| Crystal | Space group | System | Method | Remark | Surface energy per unit area [J/m^2] |
|---|---|---|---|---|---|
| AlGaSe3 | R3c | (11-20) face, 6.4 Å thick layer | DFT (PBEsol) | doubtful: the cells may differ in a second way, such as a distortion that only some of them made, so their differences needn't come from the stated change | 0.40 |
| IrRuBaGe2 | I-4m2 | (100) face, 17.1 Å thick layer | HISS | doubtful: it includes the strain energy of another functional's geometry | 1.54 |
| SnHgSr | P63mc | (11-20) face, 9.8 Å thick layer | HSE03 | doubtful: it includes the strain energy of another functional's geometry | 0.68 |
| Hf2Y2N3 | C2/m | (010) face, 8.4 Å thick layer | r2SCAN meta-GGA | - | 1.94 |
| PdCrO4 | Cmmm | (010) surface, 9.5 Å film | DFT (PBEsol) | - | 0.75 |
| MoNb3CN2 | Immm | (100) face, 10.9 Å thick layer | WC | doubtful: it includes the strain energy of another functional's geometry | 1.93 |
| Ir3Ni | P4/mmm | (110) surface, 5.7 Å film | PET-OMat-S (machine-learned potential) | - | 2.73 |
| half-Heusler IrTiAs | - | (110) face, 6.2 Å thick layer | HSE06 hybrid DFT | doubtful: it includes the strain energy of another functional's geometry | 1.99 |